First-principles data

When La2AlSn8 [P4/mmm] is calculated with r2SCAN, the PDOS(E_F) of lanthanum 5d orbitals per eV per atom of La is 0.48, the PDOS(E_F) of lanthanum 4f orbitals per eV per atom of La is 0.18, the PDOS(E_F) of aluminum 3p orbitals per eV per atom of Al is 0.16, the PDOS(E_F) of tin 5s orbitals per eV per atom of Sn is 0.073 and the PDOS(E_F) of tin 5p orbitals per eV per atom of Sn is 0.42.

We ran r2SCAN on YPtCu [P-6m2, hexagonal] and found that its interband part of Im ε(ω) at a photon energy of 0.5 eV is 41, its interband part of Im ε(ω) at a photon energy of 0.75 eV is 34, its interband part of Im ε(ω) at a photon energy of 1 eV is 35, its interband part of Im ε(ω) at a photon energy of 1.25 eV is 20, its interband part of Im ε(ω) at a photon energy of 1.5 eV is 15 and its interband part of Im ε(ω) at a photon energy of 2 eV is 19.

We ran r2SCAN on CoRhP [P4/nmm, tetragonal] and found that its volume-normalised absorption cross-section of a small spherical particle in water over 400–700 nm is 10 μm²/μm³ and its volume-normalised absorption cross-section of a small spherical particle in water over 700–1350 nm is 5.3 μm²/μm³.

We ran r2SCAN on TiCr₂Mn₃ [P4/mmm, tetragonal] and found that its site-projected magnetic moment of Ti is -1.10 μB and its site-projected magnetic moment of Cr is -2.88 μB.

When Ti₅Si₃O [P6₃/mcm, hexagonal] is calculated with r2SCAN, the mean Bader charge on titanium atoms is 1.29 e, the mean Bader charge on silicon atoms is -1.68 e and the mean Bader charge on oxygen atoms is -1.41 e.

When AgMnZrS₄ [Imma, orthorhombic] is calculated with r2SCAN, the linear pressure coefficient of E_g is -34.7 meV/GPa, the calculated bandgap volume deformation potential α_V is 2.38 eV, the calculated direct-gap volume deformation potential a_V is 1.93 eV, the fractional change in magnetic moment per fractional change in volume is 0.42 and the bulk modulus is 68.6 GPa.

We ran r2SCAN+U+rVV10 on W₄PCl₁₁ [P1, triclinic] and found that its total magnetic moment per atom is 0.00 μB/atom.

We ran r2SCAN on Sr₂Ag₄Zn₃In [P-4m2, tetragonal] and found that its width of the hyperbolic region is 0.00 eV and its average imaginary part of the interband relative permittivity (800–2500 nm) is 41.